DFT results

Task: estimate the r2SCAN+rVV10 result for the band of the symmetric C-H stretch of CH2 bonded to C and Si (one mode per cell) at the reacting site before the step O-H* + O-Si(nPr)Cl2* → (O)2Si(nPr)Cl* + HCl (earlier: Si(nPr)Cl3 binds at O-H and loses Cl as HCl) on amorphous SiO2 with 4.1 OH per nm² (1.5 nm² cell) (remark: not checked against measurements; one small patch, and a learned potential made the glass).
Answer: IR intensity per cell with the field normal to the surface 0.0 km/mol